formula; system; theory; remark; ΔrH(298 K) [eV]
reaction 3 Ir(EtCp)(cod)(g) + 5 SiH3CH3(g) → Ir3Si5(s) + 3 cyclo[C(CHCH3)CHCHCHCH](g) + 3 CHCCCH(g) + 17/2 C2H2(g) + 23 H2(g); cod: 1,5-cyclooctadiene; CCSD(T) with measured sublimation enthalpies and rev-vdW-DF2's formation energy of the solid; -; 33.00
the reaction Ru(acac)2(CO)2(g) + SiH3N(CH3)2(g) → RuSi(s) + 4/5 CH2CCCCH2(g) + CH3NCH2(g) + 2 CH3CHO(g) + 4 CO(g) + 17/5 H2(g); acac: acetylacetonate; ωB97M(2) with measured sublimation enthalpies and rev-vdW-DF2's formation energy of the solid; the same calculation in ωB97M-V missed its lab check; 7.57
reaction Nb(CH3)3Cl2(g) + 3/2 Si2H6(g) → NbSi2(s) + SiCl2(g) + 3 H2(g) + 3 CH4(g); -; CCSD(T) with measured sublimation enthalpies and rev-vdW-DF2's formation energy of the solid; -; -4.17
reaction of RuO4 gas with 2 N2H4 gas to form solid ruthenium, 2 N2(g) and 4 H2O(g); -; ωB97M(2) with measured sublimation enthalpies; the same calculation in ωB97M-V missed its lab check; -9.18
the reaction TaI5(g) + 13/2 SiH3Cl(g) → TaSi2(s) + 5/4 SiI4(g) + 13/4 SiH2Cl2(g) + 13/2 H2(g); -; CCSD(T) with measured sublimation enthalpies and rev-vdW-DF2's formation energy of the solid; -; -2.39
the reaction 3 Al(CH3CH(CH2)CH3)3(g) + 1/2 [Cu(iPr-amd)]2(g) → CuAl2(s) + Al(CH3CH(CH2)CH3)2(iPr-amd)(g) + 7 CH3C(CH2)CH3(g) + 7/2 H2(g); iPr-amd: N,N'-diisopropylacetamidinate; ωB97M(2) with measured sublimation enthalpies and rev-vdW-DF2's formation energy of the solid; the same calculation in ωB97M-V missed its lab check; 2.55
reaction Rh(C2H4)2Cp(g) + 2 Al(C2H5)3(g) → RhAl(s) + Al(C2H5)2Cp(g) + 5 C2H4(g) + C2H6(g) + H2(g); -; ωB97M(2) with measured sublimation enthalpies and rev-vdW-DF2's formation energy of the solid; the same calculation in ωB97M-V missed its lab check; -0.21
reaction AlH3(N(CH3)3)(g) + 1/2 [RhCl(CO)2]2(g) → Rh(s) + AlCl(g) + N(CH3)3(g) + 2 CO(g) + 3/2 H2(g); -; ωB97M-V with measured sublimation enthalpies; this method missed its lab check; 1.00
reaction 7 Al(CH3)3(g) + TiF4(g) → Al3Ti(s) + 4 AlF(g) + 21 CH3(g); -; ωB97M-V with measured sublimation enthalpies and rev-vdW-DF2's formation energy of the solid; this method missed its lab check; 40.33
the reaction 9 Cu(dmap)2(g) + 22 Al(CH3)3(g) → Cu9Al4(s) + 18 Al(dmap)(CH3)2(g) + 30 CH3(g); dmap: 1-dimethylamino-2-propoxide; ωB97M-V with measured sublimation enthalpies and rev-vdW-DF2's formation energy of the solid; this method missed its lab check; 6.44
reaction 6 Zn(C2H5)2(g) + 2 MoOF4(g) → Mo(s) + MoO2F2(g) + 6 Zn(C2H5)F(g) + 3 C2H4(g) + 3 C2H6(g); -; CCSD(T) with measured sublimation enthalpies; -; -2.48
reaction Ir(EtCp)(chd)(g) + 26 H2O(g) → Ir(s) + 13 CO2(g) + 69/2 H2(g); chd: 1,3-cyclohexadiene; CCSD(T) with measured sublimation enthalpies; -; 11.09
the reaction Mo(CO)6(g) + 2 SiH3N(CH3)2(g) → MoSi2(s) + 2 HN(CH3)2(g) + 6 CO(g) + 2 H2(g); -; ωB97M(2) with measured sublimation enthalpies and rev-vdW-DF2's formation energy of the solid; the same calculation in ωB97M-V missed its lab check; 1.94
the reaction NiCl2(g) + H2(g) → Ni(s) + 2 HCl(g); -; CCSD(T) with measured sublimation enthalpies; -; -1.35
reaction Ti(CH3)2Cp2(g) + 2 SiH2Cl2(g) → TiSi2(s) + 12/5 CpH(g) + 4/5 H2(g) + 4 HCl(g); -; ωB97M(2) with measured sublimation enthalpies and rev-vdW-DF2's formation energy of the solid; the same calculation in ωB97M-V missed its lab check; 3.89
the reaction Ni(PF3)4(g) + Al(CH3)3(g) → NiAl(s) + 4 PF3(g) + 3/2 C2H6(g); -; CCSD(T) with measured sublimation enthalpies and rev-vdW-DF2's formation energy of the solid; -; -0.19